First-principles data

DFT (LDA) gives VSTe [No. 156] (at the lattice parameters of SnSTe) a density of states within about 0.2 eV of the Fermi level of 0.894 states/eV per atom, a spin polarisation near the Fermi level of 77.41 % and a largest spin moment on one atom of 1.356 μB. r2SCAN+SOC gives MoNbZr [No. 74] a density of states within about 0.2 eV of the Fermi level of 1.014 states/eV per atom. optB88-vdW predicts that Ga₂Zn₂Ba₂Sr [No. 166] has a density of states within about 0.2 eV of the Fermi level of 0.850 states/eV per atom. TPSS predicts that Y₂SrP [No. 166] has a density of states within about 0.2 eV of the Fermi level of 1.052 states/eV per atom and a mean Fermi velocity of 2.320 10⁵ m/s. DFT (PBEsol) gives HfZrSi [P63/mmc] a density of states within about 0.2 eV of the Fermi level of 0.385 states/eV per atom, a shear modulus (Hill average) of 73.29 GPa, a Young's modulus (Hill average) of 186.9 GPa, an elastic constant C11 of 240.8 GPa, an elastic constant C12 of 112.2 GPa and an elastic constant C13 of 70.36 GPa. DFT (LDA) gives InBiAu [No. 216] a density of states within about 0.2 eV of the Fermi level of 0.585 states/eV per atom and a mean Fermi velocity of 8.168 10⁵ m/s. optB88-vdW predicts that CuLaGe₂Si [No. 107] has a density of states within about 0.2 eV of the Fermi level of 0.343 states/eV per atom. hybrid DFT (HSE06) gives GaFeSi [No. 216] (at the lattice parameters of FeGaGe) (remark: doubtful: the cells may be in different spin or electronic states, so their differences needn't come from the stated change) a density of states within about 0.2 eV of the Fermi level of 0.294 states/eV per atom. DFT (PBEsol) predicts that Fe4PtNi [Cmmm] has a density of states within about 0.2 eV of the Fermi level of 0.960 states/eV per atom, a spin polarisation near the Fermi level of -15.09 %, a shear modulus (Hill average) of 59.65 GPa, a Young's modulus (Hill average) of 162.1 GPa, a largest spin moment on one atom of 2.611 μB and a Poisson's ratio (Hill average) of 0.358. vdW-DF2 gives CdRh₂Pt [No. 65] a density of states within about 0.2 eV of the Fermi level of 1.301 states/eV per atom and a mean Fermi velocity of 3.499 10⁵ m/s. DFT (r2SCAN) gives AlCu₂Ir [No. 139] (at the lattice parameters of NiCu₂Al) a density of states within about 0.2 eV of the Fermi level of 0.438 states/eV per atom, a mean Fermi velocity of 5.866 10⁵ m/s, a Drude plasma energy (mean over directions) of 6.324 eV, a Drude plasma energy (in the basal plane) of 6.060 eV, a Drude plasma energy (along c) of 6.821 eV and a resistivity times mean free path, ρλ (mean over directions) of 8.346 10⁻¹⁶ Ω m². DFT (PBEsol) gives CuIr₂Hf [No. 139] a density of states within about 0.2 eV of the Fermi level of 0.762 states/eV per atom, a mean Fermi velocity of 3.913 10⁵ m/s, a shear modulus (Hill average) of 88.16 GPa, a Young's modulus (Hill average) of 235.8 GPa, an elastic constant C11 of 323.7 GPa and an elastic constant C12 of 184.2 GPa. HSE12 gives AlCuPt [No. 164] a density of states within about 0.2 eV of the Fermi level of 0.243 states/eV per atom. PBEsol+SOC gives CoFeTiSi [No. 216] (at the lattice parameters of CrFeCoSi) a density of states within about 0.2 eV of the Fermi level of 0.510 states/eV per atom, a largest spin moment on one atom of 0.554 μB and a largest orbital moment on one atom, in size of 0.008 μB. hybrid DFT (HSE06) predicts that AlNiZr [No. 194] has a density of states within about 0.2 eV of the Fermi level of 0.370 states/eV per atom. DFT (r2SCAN) gives PdTa₂Si₂ [No. 71] (at the lattice parameters of Zr₂PdSi₂) a density of states within about 0.2 eV of the Fermi level of 0.306 states/eV per atom.